DFT results

An H atom (neighbours Ga at 1.53 Å (which has 3 O); nearest O at 2.36 and 2.53 Å) at an O vacancy holding one H (charge -1; as H on metal; the missing O was bonded to 2 In and 1 Ga; nearest metals In at 1.6 Å, In at 2.0 Å, In at 2.9 Å, In at 3.5 Å and Ga at 3.5 Å) in low-density a-InGaZnO4 (ρ = 5.24 g/cm³) was studied in LAK on r²SCAN geometries (remark: such values missed their lab check, which had only other elements; a learned potential made the glass; metals trap two of the electrons, and in HSE06 such forms are almost never as stable as charge +1), where its quadrupole coupling C_Q of ²H equals 0.090 MHz and its field-gradient asymmetry η equals 0.10.